First-principles data

Crystal, Space group, System, Functional, Result
WMn2O5, "Immm, no. 71", -, r2SCAN+U, theoretical direct gap Eg^dir 2.09 eV
SnBe2Ag2S5, "P-3m1, no. 164", -, r2SCAN+rVV10, theoretical energy gap 0.0 eV
MoMg3N4, "Pmn2_1, no. 31", -, DFT-r2SCAN, volumetric mass density 3.65 g cm⁻³; formation energy ΔEcp relative to the most competing phases -82 meV atom⁻¹; cohesive energy Ec 4.74 eV atom⁻¹
CuPd2IrMn2, "P4/mmm, no. 123", -, DFT-r2SCAN, compression modulus 169 GPa
MnFeAl, I4mm, -, DFT-r2SCAN, formation energy ΔEcp relative to the most competing phases 96 meV atom⁻¹; density of states at the Fermi energy 1.09 per eV per atom
Pd4Co2P, "P4/mmm, no. 123", -, DFT-r2SCAN, modulus of rigidity 68 GPa; Young's modulus E 182 GPa
CoCrTi2As2, "P2_1/m, no. 11", (111) slab, r2SCAN+rVV10, surface energy σ 2.0 J/m2
InSi2Sb, Pc, -, r2SCAN+rVV10, volumetric mass density 4.42 g cm⁻³; formation energy ΔEcp relative to the most competing phases 43 meV atom⁻¹; cohesive energy Ec 3.83 eV atom⁻¹
MoMn3N4, "C2/m, no. 12", -, DFT-r2SCAN, formation energy -0.6 eV atom⁻¹
HfZnO3, "P6_3mc, no. 186", -, DFT-r2SCAN, mean atomic volume 12 Å^3/atom
Fe6Si2B, "P-62m, no. 189", -, DFT-r2SCAN, formation energy -0.3 eV atom⁻¹
SrIn2ZrN4, R3m, -, DFT-r2SCAN, net magnetic moment μ 0.0 μB per atom
Ga2CdO2, "P2_1/c, no. 14", -, DFT-r2SCAN, net magnetic moment μ 0.0 μB per atom
SrCuO2, P6/mmm, -, r2SCAN+U, "energy lowering from the trial's own spin structure to the most stable one found, whether collinear or non-collinear 6.4 meV per magnetic atom; energy gain of noncollinear order at fixed geometry 7.8 meV per magnetic atom; ∠(Si, Sj) for the closest spins that are neither parallel nor antiparallel 120 °; noncollinear (NCL) energy gain ΔE vs. the lowest collinear (CL) state 6.4 meV per magnetic atom; energy gain of noncoplanar order over the lowest coplanar or collinear state 0.0 meV per magnetic atom; energy of the FM state above the lowest magnetic order (collinear or noncollinear) 106 meV per magnetic atom"
FeLa2S4, "Pnma, no. 62", -, r2SCAN+rVV10, mean atomic volume 24 Å^3/atom
Fe6WTa, "R-3m, no. 166", (10-11) slab, DFT-r2SCAN, surface energy σ 2.6 J/m2